Calculated properties

r2SCAN+rVV10 shifted to the HSE06 gap run on Cs3SnPS7 in P-1 finished: refractive index at long wavelengths = 2.07, electronic permittivity = 4.27, refractive index at 589 nm = 2.15, birefringence at long wavelengths = 0.170, birefringence at 589 nm = 0.208, Abbe number = 16
r2SCAN shifted to the HSE06 gap run on Rb2CdThO4 in P2/m, No. 10 finished: refractive index at long wavelengths = 1.89, electronic permittivity = 3.56, refractive index at 589 nm = 1.93, birefringence at long wavelengths = 0.082, birefringence at 589 nm = 0.090, Abbe number = 33
r2SCAN+rVV10 shifted to the HSE06 gap run on U(HPO3)2 in P-3m1 finished: refractive index at long wavelengths = 1.67, electronic permittivity = 2.79, refractive index at 589 nm = 1.69, birefringence at long wavelengths = 0.074, birefringence at 589 nm = 0.081, Abbe number = 49
r2SCAN+rVV10 shifted to the HSE06 gap run on Na3Bi2UTe6 in C2/m, No. 12 finished: refractive index at long wavelengths = 3.04, electronic permittivity = 9.25, refractive index at 589 nm = 3.36, birefringence at long wavelengths = 0.295, birefringence at 589 nm = 0.352, onset of direct absorption at 1 per μm = 1.74 eV
r2SCAN+rVV10 shifted to the HSE06 gap run on C24H28LiN8PrS4 in I-4, No. 82 finished: refractive index at long wavelengths = 1.81, electronic permittivity = 3.29, refractive index at 589 nm = 1.88, birefringence at long wavelengths = 0.131, birefringence at 589 nm = 0.145, Abbe number = 17
r2SCAN+U shifted to the HSE06 gap run on CsBa2Co2F11 in I-4m2, No. 119 finished: refractive index at long wavelengths = 1.54, electronic permittivity = 2.36, refractive index at 589 nm = 1.56, birefringence at long wavelengths = 0.012, birefringence at 589 nm = 0.011, Abbe number = 39
r2SCAN shifted to the HSE06 gap run on Ra3In2O5Cl2 in I4/mmm, No. 139 finished: refractive index at long wavelengths = 1.95, electronic permittivity = 3.79, refractive index at 589 nm = 2.00, birefringence at long wavelengths = 0.037, birefringence at 589 nm = 0.047, onset of direct absorption at 1 per μm = 3.28 eV
r2SCAN shifted to the HSE06 gap run on K2LiGa3F12 in R-3m finished: refractive index at long wavelengths = 1.39, electronic permittivity = 1.93, refractive index at 589 nm = 1.40, birefringence at long wavelengths = 0.011, birefringence at 589 nm = 0.012, Abbe number = 100
r2SCAN+U shifted to the HSE06 gap run on ZrVF6 in Fm-3m finished: refractive index at long wavelengths = 1.52, electronic permittivity = 2.32, refractive index at 589 nm = 1.58, Abbe number = 9.8, onset of direct absorption at 1 per μm = 3.50 eV, calculated onset above band gap = 0.17 eV
r2SCAN+rVV10 shifted to the HSE06 gap run on CsTl2TmCl6 in R3 finished: refractive index at long wavelengths = 1.80, electronic permittivity = 3.23, refractive index at 589 nm = 1.84, birefringence at long wavelengths = 0.026, birefringence at 589 nm = 0.029, Abbe number = 29
r2SCAN+rVV10 shifted to the HSE06 gap run on GaAlS2 in C2/c finished: refractive index at long wavelengths = 2.46, electronic permittivity = 6.05, refractive index at 589 nm = 2.64, birefringence at long wavelengths = 0.066, birefringence at 589 nm = 0.084, onset of direct absorption at 1 per μm = 2.95 eV
r2SCAN shifted to the HSE06 gap run on MnV4S8 in C2/m, No. 12 finished: refractive index at long wavelengths = 3.83, electronic permittivity = 14.7, refractive index at 589 nm = 3.58, birefringence at long wavelengths = 0.655, birefringence at 589 nm = 0.886, onset of direct absorption at 1 per μm = 1.11 eV
r2SCAN+U shifted to the HSE06 gap run on RaMn2O3 in Immm, No. 71 finished: refractive index at long wavelengths = 2.05, electronic permittivity = 4.21, refractive index at 589 nm = 2.11, birefringence at long wavelengths = 0.034, birefringence at 589 nm = 0.034, onset of direct absorption at 1 per μm = 3.47 eV
r2SCAN shifted to the HSE06 gap run on NaLiP2O6 in C2/c finished: refractive index at long wavelengths = 1.56, electronic permittivity = 2.42, refractive index at 589 nm = 1.57, birefringence at long wavelengths = 0.022, birefringence at 589 nm = 0.022, Abbe number = 85
r2SCAN+rVV10 shifted to the HSE06 gap run on Ba8Sb5Cl in I-4, No. 82 finished: refractive index at long wavelengths = 2.93, electronic permittivity = 8.60, refractive index at 589 nm = 4.43, birefringence at long wavelengths = 0.092, birefringence at 589 nm = 0.208, onset of direct absorption at 1 per μm = 1.51 eV
r2SCAN shifted to the HSE06 gap run on SrCaSn in F-43m finished: refractive index at long wavelengths = 3.17, electronic permittivity = 10.0, refractive index at 589 nm = 3.46, onset of direct absorption at 1 per μm = 1.06 eV, calculated onset above band gap = 0.01 eV, onset of direct absorption at 10 per μm = 1.38 eV